At the DFT (r2SCAN) level, CoPt3CuNi3 [C2] shows an electronic DOS in a window of about ±0.4 eV centered on the Fermi energy of 0.852 states/eV per atom, a spin polarisation in the vicinity of the Fermi level of -63.89 %, a max. atomic spin moment m$_{s}$ of 2.212 μB and a CoPt$_{3}$Ni$_{4}$–CoPt$_{3}$Cu$_{4}$ mixing energy (Imm2 endmembers as reference) of 9.276 meV atom⁻¹.

According to DFT (r2SCAN), a Ta$_{Y}$ center in HfN$_{3}$Y$_{2}$ [I4/mmm] (1 in 10) has an electronic DOS in a window of about ±0.4 eV centered on the Fermi energy of 0.199 states/eV per atom.

At the PET-MAD-S 1.6 (machine-learned potential) level, a neutral Mo-on-Ta antisite in TaNb2W4Mo [Pmmm] (32-atom cell, from the pure elements) shows an E$_{form}$ of 0.06 eV.

At the HSE12s level, Zr2CoPd3Ge3 [Amm2] shows a computed VBM–CBM gap of 0.00 eV.

According to DFT (r2SCAN), a Pb$_{Ga}$ center in GaNiRu$_{2}$Sc$_{4}$ [R$\bar{3}$m] (1 in 4) has a lattice constant a of 4.572 angstrom, a lattice constant c of 22.47 angstrom, a mean dopant-site bond length (CN = 14) of 3.055 angstrom and a relative change in volume per atom of 1.776 %.

According to DFT (r2SCAN), the (110) face of AlFe$_{3}$V$_{2}$ [P4/mmm] (8.0 Å film) (remark: doubtful) has an electron work function of 4.67 eV.

According to HISS, a (101) film of FIRb (about 8 Å thick (on the ordered crystal's own axes), with K for the outermost Rb) has a computed minimum direct band gap of 3.060 eV.

At the hybrid DFT (HSE06) level, Al$_{3}$InP$_{4}$ [Pc] shows a computed widest DOS gap near the Fermi level E$_{F}$ of 2.564 eV and a computed energy of the lowest unoccupied state relative to the highest occupied state of 2.564 eV.

At the DFT (r2SCAN) level, Pt$_{2}$S$_{3}$ [R$\bar{3}$m] shows an electronic DOS in a window of about ±0.4 eV centered on the Fermi energy of 0.226 states/eV per atom.

At the r²SCAN+SOC level, Pt$_{6}$Rh$_{2}$Ru [C2/m] shows an electronic DOS in a window of about ±0.2 eV centered on the Fermi energy of 1.471 states/eV per atom.

At the DFT (r2SCAN) level, a neutral V$_{Al}$ center in Al$_{2}$CoFe [P4/mmm] (under +2.25% of biaxial strain in the (001) plane, 32-atom cell, from the pure elements) (remark: doubtful: it includes the strain energy of another functional's geometry) shows an E$_{form}$ of 2.67 eV.

According to hybrid DFT (HSE06), the (010) surface of InAl3Sb4 [Cm] (4.4 Å film) has a specific surface energy of 0.46 J/m².